First-principles data

HISS predicts that a near-interface Ge dangling bond with two O and one Ge back-bonds at GeO₂ on Ge(001) (model 2) (1.1 Å into the amorphous GeO2 from interface 1, total charge 0, reaction: Ge• + HCl → Ge-Cl + H) (remark: one path at one site in one model; the released atom ends up bonded, not free; may include a change elsewhere in the stack; not checked against measurements) has an energy of the transition state relative to the neutral dangling bond alone and HCl in the gas of 0.71 eV.